DFT results

According to r2SCAN, zinc tin zirconium indium oxide glass (Sn/(Zn+Sn+Zr+In) = 0.31, Zr/(Zn+Sn+Zr+In) = 0.22, In/(Zn+Sn+Zr+In) = 0.05) (remark: a learned potential made the glass) has a static dielectric constant of 17.1. According to r2SCAN, amorphous Hf54Zr35La11 oxide (remark: a learned potential made the glass) has a static dielectric constant of 19.9.